With r²SCAN, we obtain for Co12Ni9Te4 (P4mm, No. 99) a modulus of rigidity of 59 GPa and an elastic modulus of 150 GPa.

With r2SCAN+rVV10, we obtain for Li2Ag8Pb5Mg5S20 (I-4, No. 82) a modulus of rigidity of 13 GPa and an elastic modulus of 36 GPa.

With r²SCAN, we obtain for Na26YNb7O32 (P1, No. 1) a modulus of rigidity of 34 GPa and an elastic modulus of 88 GPa.

Calculations on Ga5Cr7O17 (Cmcm, No. 63) with r2SCAN+U yield a modulus of rigidity of 55 GPa and an elastic modulus of 145 GPa.

With r2SCAN+rVV10, we obtain for wurtzite-stannite Ag2HgSnSe4 a modulus of rigidity of 11 GPa and an elastic modulus of 30 GPa.

Calculations on 2H-TaSe2 (P6_3/mmc, No. 194) with r2SCAN+D4 yield a modulus of rigidity of 25 GPa and an elastic modulus of 64 GPa.

With GGA-PBEsol, we obtain for BiMg2ScO6 (R3, No. 146) a modulus of rigidity of 70 GPa and an elastic modulus of 180 GPa.

With r²SCAN, we obtain for NaTa11B4Bi2 (Pmmm) a modulus of rigidity of 57 GPa and an elastic modulus of 148 GPa.

With r²SCAN, we obtain for MAX-phase Nb2GaC a modulus of rigidity of 112 GPa and an elastic modulus of 280 GPa.

Calculations on K2SbOF5 (C2/m) with r2SCAN+rVV10 yield a modulus of rigidity of 16 GPa and an elastic modulus of 40 GPa.

With r²SCAN, we obtain for Ti2ReNi2Ga (Cmcm, No. 63) a modulus of rigidity of 60 GPa and an elastic modulus of 162 GPa.

With r²SCAN, we obtain for beta′-YMg7 (non-spin-polarized) a modulus of rigidity of 20.7 GPa and an elastic modulus of 53.4 GPa.

Calculations on Sn5Se6 (C2/m, No. 12) with r2SCAN+rVV10 yield a modulus of rigidity of 21 GPa and an elastic modulus of 55 GPa.

Calculations on BiO2 (C2/c, No. 15) with r2SCAN+D4 yield a modulus of rigidity of 50 GPa and an elastic modulus of 127 GPa.

Calculations on KZnSiO2(BO3) (P2_12_12_1, No. 19) with r²SCAN yield a modulus of rigidity of 19 GPa and an elastic modulus of 50 GPa.

With r²SCAN, we obtain for Bi5Sc3O12 (I-43m, No. 217) a modulus of rigidity of 27 GPa and an elastic modulus of 72 GPa.

Calculations on MgPd4 (Cmmm) with r²SCAN yield a modulus of rigidity of 46 GPa and an elastic modulus of 126 GPa.

With r2SCAN+rVV10, we obtain for Li2CdSnTe4 (I-42m) a modulus of rigidity of 11 GPa and an elastic modulus of 29 GPa.

With r2SCAN+rVV10, we obtain for Cs2Ga7Te (R-3m) a modulus of rigidity of 9 GPa and an elastic modulus of 24 GPa.

With r2SCAN+rVV10, we obtain for Mg2Al2Te2S3 (P-3m1, No. 164) a modulus of rigidity of 22 GPa and an elastic modulus of 54 GPa.

With r2SCAN+rVV10, we obtain for Al2Ge5O13 (P2/m, No. 10) a modulus of rigidity of 128 GPa and an elastic modulus of 326 GPa.

Calculations on Li12Cu10Te11 (C2, No. 5) with r2SCAN+rVV10 yield a modulus of rigidity of 32 GPa and an elastic modulus of 81 GPa.

With r2SCAN+U+rVV10, we obtain for WMoO6 (P21) a modulus of rigidity of 53 GPa and an elastic modulus of 118 GPa.

Calculations on Sc4HfSiO4(AsO4)4 (I41/a) with r²SCAN yield a modulus of rigidity of 83 GPa and an elastic modulus of 215 GPa.

Calculations on Ac3TlO (Pm-3m) with r2SCAN+rVV10 yield a modulus of rigidity of 31.5 GPa and an elastic modulus of 80.5 GPa.

With r2SCAN+rVV10, we obtain for KTh2O2 (I4/mmm) a modulus of rigidity of 15 GPa and an elastic modulus of 37 GPa.

With r²SCAN, we obtain for TaWCN (P-6, No. 174) a modulus of rigidity of 188 GPa and an elastic modulus of 475 GPa.

Calculations on Pt12CuAu5 (P31m, No. 157) with r²SCAN yield a modulus of rigidity of 51 GPa and an elastic modulus of 142 GPa.

Calculations on Sc2Co3Ge (P63/mmc) with r²SCAN yield a modulus of rigidity of 71 GPa and an elastic modulus of 181 GPa.

With r²SCAN, we obtain for Na2Gd2HfSi3O12 (Ibca, No. 73) a modulus of rigidity of 61 GPa and an elastic modulus of 158 GPa.

With r2SCAN+rVV10, we obtain for Cs36TlBr39 (Pmm2) a modulus of rigidity of 8 GPa and an elastic modulus of 20 GPa.

With r2SCAN+rVV10, we obtain for KLi9Ba17Sc9Si18 (Pmm2, No. 25) a modulus of rigidity of 20 GPa and an elastic modulus of 52 GPa.